Simulation summary

Calculations on potassium sodium cadmium phosphide (KNa₂Cd₃P₃) [P6₃/mcm] with r²SCAN yield an incompressibility of 35 GPa.
Calculations on titanium vanadium tungsten carbide (Ti₂VWC₄) [I4/mmm] with r²SCAN yield an incompressibility of 311 GPa.
Calculations on intermetallic Rb₂PdBi₂ [Cmcm] with r²SCAN+rVV10 yield an incompressibility of 18 GPa.
With r²SCAN+rVV10, we obtain for copper chloride (CuCl₂) [I4̄2d] an incompressibility of 14 GPa.